{"formula": "Li3In", "sg": "Fm-3m", "xc": "PBE+D3", "bulk modulus [GPa]": 25}
{"formula": "cubic TlCaF₃", "case": "at the lattice parameters of CsCaF₃", "xc": "LDA", "bulk modulus [GPa]": 55}
{"formula": "simple cubic Bi", "sg": "Pm-3m", "xc": "PET-OMAD-S (machine-learned potential)", "bulk modulus [GPa]": 46, "expt.": "Bi (R-3m): bulk modulus = 32 GPa (298 K)"}
{"formula": "As3 Ga1 In3 N1", "sg": "Pmm2", "xc": "PET-OMAD-S (machine-learned potential)", "bulk modulus [GPa]": 68}